Calculations on Bi2SnO4 (P-1) with r2SCAN+rVV10 yield a computed minimum direct band gap of 0.69 eV.